Simulation summary

| Formula | Symmetry | Method | Volume [Å³/atom] |
|---|---|---|---|
| Sc4GaAl3N8 | R3m | PET-MAD-S 1.6 (machine-learned potential) | 10 |